ScZrAl [#107]
functional: r²SCAN
NN Zr–Al separation: 2.97 Å
NN Sc–Al separation: 3.00 Å

Hf3NbGa2 [Cmmm]
functional: r²SCAN
NN Hf–Ga separation: 2.82 Å
NN Hf–Nb separation: 2.87 Å

MnCoRhGa [#216]
functional: r²SCAN
NN Co–Ga separation: 2.56 Å
NN Mn–Co separation: 2.56 Å
NN Mn–Rh separation: 2.56 Å

InTiVCl6 [#15]
functional: r2SCAN+U+rVV10
NN Ti–Cl separation: 2.43 Å
NN V–Cl separation: 2.48 Å
NN In–Cl separation: 3.09 Å

Ti6Ni7Ga16 [#225]
functional: r²SCAN
NN Ni–Ga separation: 2.42 Å
NN Ti–Ga separation: 2.59 Å

HgC4N2H4Br2 [Imma]
functional: r2SCAN+rVV10
NN C–H separation: 1.08 Å
minimum N–N interatomic distance: 1.32 Å
NN Hg–N separation: 2.44 Å
NN Hg–Br separation: 2.81 Å

PrHf3F15 [#160]
functional: r²SCAN
NN Hf–F separation: 1.96 Å
NN Pr–F separation: 2.36 Å

ordered AgGa1.5Al0.5 [#12]
functional: r²SCAN
NN Ag–Ga separation: 2.64 Å
NN Ga–Al separation: 2.65 Å

LaWBO6 [#4]
functional: r²SCAN
NN B–O separation: 1.33 Å
NN W–O separation: 1.77 Å
NN La–O separation: 2.43 Å

RbCO [I4/mmm]
functional: r²SCAN
minimum C–C interatomic distance: 1.23 Å
NN C–O separation: 1.30 Å
NN Rb–O separation: 2.78 Å

La8Au2Ga [#12]
functional: r²SCAN
NN La–Au separation: 2.98 Å
NN La–Ga separation: 3.18 Å

Sc2MgH2 [#139]
functional: r²SCAN
NN Sc–H separation: 2.05 Å
NN Sc–Mg separation: 3.14 Å

V2PtN [R-3m]
functional: r²SCAN
NN V–N separation: 1.98 Å
NN V–Pt separation: 2.74 Å

Co2PtS4 [#227]
functional: r²SCAN
NN Co–S separation: 2.25 Å
NN Pt–S separation: 2.29 Å

Hf2Ru5GaSi2 [#127]
functional: r²SCAN
NN Ru–Si separation: 2.33 Å
NN Ru–Ga separation: 2.63 Å
NN Hf–Si separation: 2.71 Å

cesium dodecachlorododecaborate [#202]
functional: r2SCAN+rVV10
minimum B–B interatomic distance: 1.77 Å
NN B–Cl separation: 1.79 Å
NN Cs–Cl separation: 3.77 Å

C20H24Cd2Cl4N2O4 [P-1]
functional: r2SCAN+rVV10
NN N–H separation: 1.03 Å
NN H–C separation: 1.08 Å
NN C–O separation: 1.26 Å
minimum C–C interatomic distance: 1.37 Å
NN Cd–O separation: 2.31 Å
NN Cd–Cl separation: 2.56 Å

CaAg2GeSe4 [#31]
functional: r2SCAN+rVV10
NN Ge–Se separation: 2.35 Å
NN Ag–Se separation: 2.59 Å
NN Ca–Se separation: 2.84 Å

cobaltoblödite (Na2Co(SO4)2·4H2O)
functional: r2SCAN+U
NN H–O separation: 0.98 Å
NN S–O separation: 1.47 Å
NN Co–O separation: 2.09 Å
NN Na–O separation: 2.35 Å

Y3Mg3Pd2Ga [P-62m]
functional: r²SCAN
NN Mg–Ga separation: 2.76 Å
NN Mg–Pd separation: 2.86 Å
NN Y–Pd separation: 3.04 Å

Sc2TiRu3 [#123]
functional: r²SCAN
NN Ti–Ru separation: 2.66 Å
NN Sc–Ru separation: 2.74 Å

MgSc2I6 [C2/m]
functional: r2SCAN+rVV10
NN Mg–I separation: 2.89 Å
NN Sc–I separation: 2.91 Å

Nb3Rh2Ir [#123]
functional: r²SCAN
NN Nb–Rh separation: 2.78 Å
NN Nb–Ir separation: 2.79 Å

Sc6Rh2Sn [#71]
functional: r²SCAN
NN Sc–Rh separation: 2.54 Å
NN Sc–Sn separation: 2.96 Å

PtAg6Au8 [#148]
functional: r²SCAN
minimum Ag–Ag interatomic distance: 2.77 Å
minimum Au–Au interatomic distance: 2.77 Å
NN Pt–Ag separation: 2.84 Å

PtAgAu4 [#36]
functional: r²SCAN
NN Ag–Au separation: 2.84 Å
NN Pt–Au separation: 2.84 Å

RbKTe5 [#8]
functional: r2SCAN+rVV10
minimum Te–Te interatomic distance: 2.81 Å
NN K–Te separation: 3.62 Å
NN Rb–Te separation: 3.64 Å

ScZrAs2 [#166]
functional: r²SCAN
NN Sc–As separation: 2.72 Å
NN Zr–As separation: 2.74 Å

potassium fluorotitanate [#186]
functional: r²SCAN
NN Ti–F separation: 1.87 Å
NN K–F separation: 2.77 Å

MnP2S6 [#5]
functional: r2SCAN+rVV10
NN P–S separation: 2.03 Å
NN Mn–S separation: 2.38 Å

AcAgHg [P-6m2]
functional: r²SCAN
NN Ag–Hg separation: 2.86 Å
NN Ac–Ag separation: 3.47 Å

Ba2IrPdAl4 [#38]
functional: r²SCAN
NN Ir–Al separation: 2.53 Å
NN Pd–Al separation: 2.58 Å
NN Ba–Ir separation: 3.18 Å
NN Ba–Pd separation: 3.22 Å